DFT results

Q: What does r2SCAN with half a core hole give for an O atom (of a hydroxyl; neighbours Ga at 1.84 Å (which has 4 O), Zn at 2.02 Å (5 O); H at 0.983 Å; 0.98 Å from the defect) at interstitial H (charge +1; as a hydroxyl; nearest metals Ga at 2.4 Å, Zn at 2.5 Å, In at 2.9 Å, Zn at 3.0 Å and Ga at 3.3 Å) in melt-quenched amorphous InGaZnO4 (quench rate 3 K/ps) (remark: such values missed their lab check; a learned potential made the glass)?
A: The chemical shift of the O K absorption edge onset vs. the same atom with the defect absent is 2.40 eV and the shift in the center of gravity of the O K-edge absorption relative to the same atom without the defect is 1.68 eV.